Calculated properties

compound	case	method	remark	Bader atomic charge q(Ti) in the electronic ground state [e]	net Bader charge of the core-ionized titanium atom, core-hole charge included [e]
bare (001) surface of C54-TiSi$_2$	surface Ti atom (bonded to H and 8 Si; level with the adsorbate-free surface's top heavy atom) beside intact adsorbed SiH(NMe2)3, coverage 0.64 per nm²	r2SCAN on r2SCAN+rVV10 geometries	the thin slab distorts; the surface is metastable, as it has a lower form	1.24	0.84
OH-terminated anatase TiO$_2$(001) (4.7 terminal OH nm⁻²)	surface Ti atom (bonded to 4 O, and to O of the adsorbate; 1.4 Å below the adsorbate-free surface's top heavy atom) beside adsorbed atomic O, coverage 0.78 per nm²	r2SCAN on r2SCAN+rVV10 geometries	the real surface's full reconstruction is left out; a bond of the surface opens	2.26	2.07
bare, unpassivated (100) TiN	surface Ti atom (bonded to H and 5 N, and to Si of the adsorbate; 0.1 Å below the adsorbate-free surface's top heavy atom) beside intact adsorbed SiH3, coverage 0.86 per nm²	r2SCAN on r2SCAN+rVV10 geometries	-	1.83	1.46